{"formula": "dissociation of adsorbed CH₃CH(CH₃)OH into adsorbed CH₃C(CH₃)OH and H on Cl-precovered Mo(110) (8.0 Cl atoms per nm²)", "case": "slab cell with a surface area of 1.12 nm²", "xc": "harmonic transition-state theory on RPBE//rev-vdW-DF2", "remark": "the layer rearranges into a higher form than its reference, and a lower one may exist; the barrier may be too low, as DFT didn't follow the whole path; may be too fast, as any rise to the separated fragments isn't counted; the reactant is unbound in this method, so this means little", "log10 of the forward rate constant in s⁻¹ (200 °C)": -1.7, "log10 of the forward rate constant in s⁻¹ (300 °C)": 1.0, "log10 of the forward rate constant in s⁻¹ (400 °C)": 2.9}
{"formula": "amorphous In-Zn oxide (In:Zn = 1:5)", "case": "O atom (neighbours Zn at 1.97 Å (which has 4 O), Zn at 2.03 Å (5 O), In at 2.21 Å (6 O), In at 2.22 Å (6 O); 3.74 Å from the defect) at an O vacancy (charge +2; the missing O was bonded to 3 In; nearest metals In at 2.1 Å, In at 2.3 Å, In at 2.9 Å, Zn at 2.9 Å and Zn at 3.1 Å), 1 eV broadening, energy scale calibrated to ZnO's measured peak", "xc": "r2SCAN with a full core hole", "remark": "not checked against measurements; a learned potential made the glass; includes a lasting rearrangement of the glass", "peak cross-section of the O K-edge absorption (1st of 3 peaks) [Mb]": 1.00, "peak cross-section of the O K-edge absorption (2nd of 3 peaks) [Mb]": 1.00, "peak cross-section of the O K-edge absorption (3rd of 3 peaks) [Mb]": 0.84}
{"formula": "aqueous [TiOF(OH)₃]²⁻/[TiF(OH)₄]²⁻ couple with H⁺ uptake", "xc": "PBE0-D3(BJ)/SMD//B3LYP-D4 with 12 explicit outer waters", "remark": "the method's mean absolute error on like measurements is 0.19 V", "standard reduction potential vs SHE [V]": -0.64}
{"formula": "amorphous oxide of In and Ga in the atomic ratio 1:1", "case": "Ga atom (with a share of the trapped electrons; neighbours O at 1.90, 1.90, 1.93 and 1.95 Å; nearest metal In at 2.96 Å; 1.85 Å from the defect) at an O vacancy (charge 0; the missing O was bonded to 3 In and 1 Ga; nearest metals In at 1.7 Å, Ga at 1.8 Å, In at 2.2 Å, In at 2.6 Å and Ga at 3.0 Å)", "xc": "HSE06 ΔSCF on r2SCAN geometries", "remark": "not checked against measurements; a learned potential made the glass", "core-level Ga 2p binding-energy shift (relative to its element's mean in the defect-free film) [eV]": -0.63}
{"formula": "cubic GaSb", "case": "O incorporated on the Sb sublattice, defect charge -1, O in a relaxed off-site position, scattering by free carriers excluded, 1e20 defects per cm³", "xc": "r2SCAN + T-matrix and Boltzmann transport", "remark": "this method missed its lab check on dopants that give free carriers; the defect's scattering is probably a little low", "reduction of the lattice thermal conductivity at 300 K [%]": 66, "added thermal resistivity at 300 K [m K/kW]": 54}
{"formula": "amorphous In-Ga-Zn oxide (In:Ga:Zn = 1:4:1)", "case": "Ga atom (bonded to 5 O; to 6 O without the defect; 3.25 Å from the defect) at an O vacancy holding one H (charge -1; as H on metal; the missing O was bonded to 1 In, 2 Ga and 1 Zn; nearest metals Zn at 2.1 Å, In at 2.2 Å, Ga at 2.2 Å, Ga at 2.8 Å and Zn at 3.1 Å)", "xc": "r²SCAN", "remark": "not checked against measurements; a learned potential made the glass; it may ionize in a larger cell; metals trap two of the electrons, and in HSE06 such forms are almost never as stable as charge +1; without the cell's charged background, about 0.2 eV higher per unit of positive charge; with the core hole its sign may differ", "initial-state Ga 1s binding-energy shift (relative to its element's mean in the defect-free film) [eV]": -0.18, "initial-state Ga 1s binding-energy shift (relative to the same atom without the defect) [eV]": -0.14}
{"formula": "the gas-phase silylation ScBr3 + Si2Cl6 → Sc(SiCl3)Br2 + SiBrCl3", "xc": "r2SCAN-D4//ωB97X-D3(BJ)", "remark": "not checked against measurements; an atom bridges the metal and another atom in the product", "reaction enthalpy at 298 K [kJ/mol]": 67.4}
{"formula": "Al₃Ni₂", "sg": "P-3m1", "case": "D5₁₃, shear plane (11-20), shear direction [0001], other five stress components held at zero", "xc": "r²SCAN", "remark": "the indices depend on the axes' setting, which may be turned 180° about c from the usual one", "strain normal to the plane (at 19.2% shear strain) [%]": 1.9, "strain normal to the plane (at 21% shear strain) [%]": 1.8}